Computed values

Task: estimate the DFT (r2SCAN) result for FeZn3 in Pm-3m.
Answer: formation energy from the elements -0.02 eV atom⁻¹